Calculated properties

Crystal & System & Functional & Remark & Result \\
\hline
O-site N dopant in amorphous InGaZnO (In/Ga/Zn = 4/2/3) & charge -1, as a nitride ion, with N bonded to Ga at 1.88 Å, Zn at 1.97 Å, Zn at 2.00 Å, In at 2.19 Å & DFT (r2SCAN) & a learned potential made the glass & ω$_{max}$ of the defect (harmonic, host fixed) 643 cm⁻¹; Bader charge on that N atom -1.58 e \\
interstitial water molecule (undissociated or as an OH pair) in a-In$_2$O$_3$ & charge 0, as two hydroxyls, with O bonded to In at 2.20 Å, In at 2.23 Å, and O bonded to In at 2.20 Å, In at 2.35 Å, In at 2.42 Å & DFT (r2SCAN) & a learned potential made the glass & ω$_{max}$ of the defect (harmonic, host fixed) 3706 cm⁻¹; mean QTAIM charge of those O atoms -1.27 e \\
O-site F dopant in amorphous InGaZnO (In/Ga/Zn = 5/1/6) & charge -1, as a fluoride ion, with two electrons trapped near it, with F bonded to In at 2.16 Å, In at 2.30 Å, In at 2.30 Å & DFT (r2SCAN) & a learned potential made the glass; in a larger cell the conduction band may take its electrons & ω$_{max}$ of the defect (harmonic, host fixed) 362 cm⁻¹; Bader charge on that F atom -0.81 e \\
amorphous InGaZnO$_4$ with one O atom replaced by F & charge +1, as a fluoride ion, with F bonded to Zn at 2.01 Å, In at 2.28 Å, In at 2.31 Å, In at 2.58 Å & DFT (r2SCAN) & a learned potential made the glass & ω$_{max}$ of the defect (harmonic, host fixed) 390 cm⁻¹; Bader charge on that F atom -0.81 e \\